Computed values

Q: What does hybrid DFT (HSE06) give for Ni3Mo (space group Pm-3m)?
A: The net magnetic moment μ is 0.5 μB/atom.

Task: estimate the EAM (force field) result for Pd3Mo (space group I4/mmm).
Answer: B0 148 GPa

Task: estimate the DFT (r2SCAN) result for Pb2Tl2KCs (space group P4mm).
Answer: crystal density 6.879 g/cc, average distance from each atom to its closest neighbor 3.382 Å, lattice parameter along the a axis 5.117 Å, lattice parameter c 9.175 Å and mean bond length at the Tl site for 4-fold coordination 3.189 Å

Q: What does BLYP give for Al10WMo (space group P312) (superlattice with a 1 + 1 repeat)?
A: The electronic DOS in a window of about ±0.4 eV centered on the Fermi energy is 0.203 states/eV per atom.

Task: estimate the PET-OMAD-S (machine-learned potential) result for Ba3SSe2 (space group P-3m1).
Answer: cell volume per atom 34 A^3/atom

Q: What does DFT (r2SCAN) give for KRbO2 (space group C2/m) (superlattice with a 2 + 2 repeat)?
A: The median photon energy hν for optical transitions is 10.11 eV.

Task: estimate the PET-OMat-S (machine-learned potential) result for Mg2PbSnSe2Te2 (space group P3m1) (superlattice with a 2 + 2 repeat).
Answer: cell volume per atom 33 A^3/atom

Task: estimate the SCAN+rVV10 result for zircon-type lutetium vanadate (space group I4_1/amd) (remark: doubtful: it includes the strain energy of another functional's geometry).
Answer: formation energy from the elements -3.3 eV atom⁻¹

Q: What does LAK give for Pd3Mg (space group Pmmn)?
A: The electronic DOS in a window of about ±0.4 eV centered on the Fermi energy is 0.688 states/eV per atom.

Task: estimate the DD-RSH-CAM result for InScK2O4 (space group P-3m1) (superlattice with a 1 + 1 repeat).
Answer: strong-absorption onset (α = 10 μm⁻¹) 6.363 eV, reflectance R at λ = 589 nm 7.978 %, index of refraction at 589 nm 1.787, extinction coefficient k at 589 nm 0.000, index of refraction at 193 nm 2.206 and extinction coefficient k at 193 nm 0.184

Task: estimate the DFT (r2SCAN) result for CaLiCl3 (space group R3c).
Answer: cell volume per atom 23 A^3/atom

Q: What does DFT (r2SCAN) give for MnCaO2 (space group Pmmn) (superlattice with a 2 + 2 repeat)?
A: The net magnetic moment μ is 1.2 μB/atom.

Q: What does BEEF-vdW give for SnZrSSe3 (space group Cm) (remark: doubtful: it includes the strain energy of another functional's geometry)?
A: The formation energy from the elements is -0.8 eV atom⁻¹.

Task: estimate the DFT (r2SCAN) result for Ga2SbAs (space group P3m1) (superlattice with a 2 + 2 repeat).
Answer: cell volume per atom 26 A^3/atom

Task: estimate the LAK result for PbSnPd6 (space group Fm-3m) (superlattice with a 1 + 1 repeat).
Answer: calculated band-gap energy 0.0 eV

Task: estimate the PBEsol+D3(BJ) result for Ga2SSe2 (space group I4_1md) (remark: doubtful: it includes the strain energy of another functional's geometry).
Answer: formation energy from the elements -0.6 eV atom⁻¹

Task: estimate the HSEsol result for CuO (copper monoxide) (space group P4_2/mmc).
Answer: calculated band-gap energy 0.0 eV

Q: What does hybrid DFT (HSE06) give for Ru2CuAl2 (space group I4mm)?
A: The electronic DOS in a window of about ±0.4 eV centered on the Fermi energy is 0.649 states/eV per atom.

Q: What does PET-OMat-S+D3(BJ) (machine-learned potential) give for Bi2Se2ICl (space group P3m1) (superlattice with a 2 + 2 repeat)?
A: The cell volume per atom is 32 A^3/atom.

Task: estimate the DFT (r2SCAN) result for FeWSc (space group Imma) (remark: doubtful).
Answer: cell volume per atom 16 A^3/atom

Task: estimate the DFT (PBEsol) result for BiSnNi4Sb2 (space group Pmm2) (superlattice with a 2 + 2 repeat).
Answer: cell volume per atom 17 A^3/atom

Q: What does r2SCAN+SOC give for PtIrCaSiGe (space group P2_1/m) (superlattice with a 2 + 2 repeat) (remark: doubtful: it includes the strain energy of another functional's geometry)?
A: The formation energy from the elements is -0.9 eV atom⁻¹.

Q: What does SevenNet-l3i5 (machine-learned potential) give for Al4Ni2ScLu (space group C2/m) (superlattice with a 2 + 2 repeat)?
A: The B0 is 99 GPa.

Q: What does DFT (r2SCAN) give for CoFeRu4Sc6 (space group P4/mmm) (superlattice with a 2 + 2 repeat) (remark: doubtful)?
A: The net magnetic moment μ is 0.1 μB/atom.